DFT results

The reaction Hf(NMe2)4 → Hf(NMe2)3* + NMe2* (Hf(NMe2)4 = tetrakis(dimethylamido)hafnium) at a full inhibitor layer of CF3C2H4SH (bound by CF3C2H4SH → C3H4SF3* + ½ H2; 6.1 per nm²) on clean W(110) (10 Pa gas pressure, 1.48 nm² cell) was studied in transition-state theory on r2SCAN+rVV10 (remark: not checked against measurements; a surface atom is drawn up, over an unknown barrier; from a constrained structure, not a true saddle; with estimated vibrations), where its log10 of the forward prefactor in s⁻¹ at 250 °C, with the adsorbed state as the initial state equals 8.2 and its log10 of the forward rate constant from the adsorbed state (s⁻¹) at 250 °C equals -80.3.